DFT results

manganese tetraboride (MnB$_4$) (Pnnm), neutral Mn vacancy defect (v$_{\mathrm{Mn}}$), Mn-rich | r2SCAN | unrelaxed formation energy 4.06 eV | change of net moment 3.1 μB
Sr$_{13}$Al$_6$Si$_8$O (C2/m), neutral Sr vacancy defect (v$_{\mathrm{Sr}}$), site 2a at 0 0 0, Sr-rich | r2SCAN | unrelaxed formation energy 3.99 eV
strontium niobium oxide SrNb$_6$O$_{16}$ (Amm2), neutral O vacancy defect (v$_{\mathrm{O}}$), site 4d at 0 0.19 0.59, O-rich | r2SCAN (remark: Another defect let the crystal relax to a form that is 4 meV per atom lower, so the crystal is unstable at 0 K, and these numbers are for the undistorted form) | unrelaxed formation energy 6.02 eV | change of net moment 0.0 μB
cubic perovskite BaNbO3 (Pm-3m), neutral Nb vacancy, Nb-rich | r2SCAN | unrelaxed formation energy 6.27 eV | change of net moment 0.0 μB
pyrite cobalt disulphide, neutral Co vacancy defect (v$_{\mathrm{Co}}$), Co-rich | r2SCAN | unrelaxed formation energy 1.73 eV | change of net moment -3 μB
yttrium iron boride YFe$_2$B$_2$ (I4/mmm), neutral Fe vacancy defect (v$_{\mathrm{Fe}}$), Fe-rich | r2SCAN | unrelaxed formation energy 3.14 eV | change of net moment -2.2 μB
ZrGe (Pnma), neutral Zr vacancy, Zr-rich | r2SCAN | unrelaxed formation energy 3.48 eV | change of net moment 0.0 μB
BaAu2S2 (I41/amd), neutral Au vacancy, Au-rich | r2SCAN+rVV10 | unrelaxed formation energy 1.58 eV